{"compound": "low-density amorphous structure of InGaZnO4 at 5.24 grams per cubic centimetre", "system": "In atom (neighbours O at 2.11, 2.15, 2.16, 2.19, 2.27 and 2.35 Å; nearest metal In at 3.14 Å; 4.57 Å from the defect) at an O vacancy holding one H (charge 0; as H on metal; the missing O was bonded to 2 In and 2 Zn; nearest metals Zn at 1.8 Å, Zn at 2.0 Å, Ga at 3.3 Å, In at 3.3 Å and In at 3.4 Å)", "method": "r²SCAN", "remark": "not checked against measurements; a learned potential made the glass; it may ionize in a larger cell; this method's Ga and In couplings were 30 to 70% too small in two measured radicals; the isotropic part lacks core polarization; this form is never the stable one in HSE06", "isotropic hyperfine parameter a for In-115 [MHz]": 141, "smallest-magnitude principal value of the ¹¹⁵In hyperfine tensor [MHz]": 139, "¹¹⁵In HFCC (intermediate-magnitude principal component) [MHz]": 140, "¹¹⁵In hyperfine coupling tensor principal component (largest in magnitude) [MHz]": 143}
{"compound": "amorphous ternary oxide containing indium and zinc in a mole ratio of 2 to 1", "system": "In atom (neighbours O at 2.09, 2.14, 2.21 and 2.23 Å; H at 2.14 Å; nearest metal In at 3.17 Å; 1.76 Å from the defect) at an O vacancy with one H 3.1 Å away (charge 0; as H on metal; the missing O was bonded to 3 In and 1 Zn; the metals nearest to the vacant site are In at 1.8 Å, In at 2.2 Å, In at 2.2 Å, In at 3.4 Å and In at 3.5 Å)", "method": "r²SCAN", "remark": "not checked against measurements; a learned potential made the glass; the structure isn't a minimum in HSE06; this method's Ga and In couplings were 30 to 70% too small in two measured radicals; the isotropic part lacks core polarization; this form is never the stable one in HSE06", "isotropic hyperfine parameter a for In-115 [MHz]": 1246, "smallest-magnitude principal value of the ¹¹⁵In hyperfine tensor [MHz]": 1193, "¹¹⁵In HFCC (intermediate-magnitude principal component) [MHz]": 1194, "¹¹⁵In hyperfine coupling tensor principal component (largest in magnitude) [MHz]": 1351}
{"compound": "amorphous In-Ga-Zn-O (In:Ga:Zn = 1:1:2)", "system": "In atom (neighbours O at 2.08, 2.12, 2.16 and 2.19 Å; nearest metal Zn at 3.30 Å; 2.06 Å from the defect) at an O vacancy with one H 4.3 Å away (charge 0; as H on metal; the missing O was bonded to 2 In and 2 Zn; the metals nearest to the vacant site are Zn at 1.9 Å, In at 2.1 Å, Zn at 2.2 Å, Zn at 2.6 Å and Zn at 3.2 Å)", "method": "LAK on r²SCAN geometries", "remark": "not checked against measurements; a learned potential made the glass; it may ionize in a larger cell; the isotropic part lacks core polarization; this form is never the stable one in HSE06", "isotropic hyperfine parameter a for In-115 [MHz]": 1248, "smallest-magnitude principal value of the ¹¹⁵In hyperfine tensor [MHz]": 1214, "¹¹⁵In HFCC (intermediate-magnitude principal component) [MHz]": 1215, "¹¹⁵In hyperfine coupling tensor principal component (largest in magnitude) [MHz]": 1315}
{"compound": "amorphous In-Ga-Zn-O (In:Ga:Zn = 4:2:3)", "system": "In atom (neighbours O at 2.07, 2.09, 2.14, 2.24 and 2.28 Å; nearest metal In at 3.23 Å; 2.23 Å from the defect) at an O vacancy with one H 3.5 Å away (charge 0; as H on metal; the missing O was bonded to 1 In, 1 Ga and 2 Zn; the metals nearest to the vacant site are In at 1.7 Å, In at 2.2 Å, In at 2.3 Å, Zn at 2.9 Å and Ga at 3.4 Å)", "method": "r²SCAN", "remark": "not checked against measurements; a learned potential made the glass; this method's Ga and In couplings were 30 to 70% too small in two measured radicals; the isotropic part lacks core polarization; this form is never the stable one in HSE06", "isotropic hyperfine parameter a for In-115 [MHz]": 50.1, "smallest-magnitude principal value of the ¹¹⁵In hyperfine tensor [MHz]": 38.6, "¹¹⁵In HFCC (intermediate-magnitude principal component) [MHz]": 41.2, "¹¹⁵In hyperfine coupling tensor principal component (largest in magnitude) [MHz]": 70.5}